DFT results

PBE predicts that tetragonal Mo3Ta (space group P4/mmm) has an average volume per atom of 16.4 Å3/atom.
SevenNet-l3i5 (machine-learned potential) gives rhombohedral AlLaO6ScTi (space group R3) a Voigt–Reuss–Hill shear modulus of 64.60 GPa, a Hill-averaged Young's modulus of 170.9 GPa, an elastic stiffness coefficient c11 of 278.9 GPa, an elastic stiffness coefficient c12 of 141.5 GPa, an elastic stiffness coefficient c13 of 98.25 GPa and an elastic stiffness coefficient c33 of 228.3 GPa.